DFT results

When an adsorbed B atom on CoAl(110) with mixed Al–Co termination (B at 1.5 at./nm², strongest binding site) is calculated with RPBE on rescaled rev-vdW-DF2 geometries (remark: the same calculation in rev-vdW-DF2 missed its lab check on pure metals), the adsorption energy of B relative to gas-phase BH3 − 3/2 H2 (negative = exothermic) is -0.68 eV.